formula & system & theory & remark & result \\
\hline
InGaZnO$_{4}$ (amorphous) & O vacancy holding one H (charge 0; as H on metal; the missing O was bonded to 1 In, 1 Ga and 2 Zn; nearest metals Zn at 2.0 Å, Zn at 2.0 Å, Ga at 2.5 Å, In at 2.6 Å and Ga at 3.3 Å) & HSE06 & not checked against measurements; a learned potential made the glass & excess energy over the mean of the next higher and next lower charge states (positive means never the ground state) 0.96 eV \\
amorphous gallium-zinc oxide (1:5 Ga:Zn) & interstitial H (charge 0; as H on metal; nearest metals Zn at 1.7 Å, Zn at 1.7 Å, Zn at 2.4 Å, Ga at 3.0 Å and Ga at 3.3 Å) & HSE06 & not checked against measurements; a learned potential made the glass & −U/2 with U = E(q+1) + E(q−1) − 2E(q), positive if this form is never stable, counting only the hydride at -1 2.37 eV \\
amorphous phase of In-Ga-Zn-O with 2:3:1 cation stoichiometry & O vacancy with one H 2.3 Å away (charge 0; as H on metal; the missing O was bonded to 2 In and 1 Ga; the metals nearest to the vacant site are Ga at 1.7 Å, In at 1.8 Å, In at 2.5 Å, Ga at 2.9 Å and Zn at 3.1 Å) & HSE06 & not checked against measurements; a learned potential made the glass & excess energy over the mean of the next higher and next lower charge states (positive means never the ground state) 0.94 eV \\
amorphous gallium-zinc oxide (1:2 Ga:Zn) & O vacancy holding one H (charge 0; as H on metal; the missing O was bonded to 4 Zn; nearest metals Zn at 1.5 Å, Zn at 1.6 Å, Zn at 1.8 Å, Zn at 2.4 Å and Zn at 3.5 Å) & HSE06 & not checked against measurements; a learned potential made the glass & excess energy over the mean of the next higher and next lower charge states (positive means never the ground state) 0.89 eV \\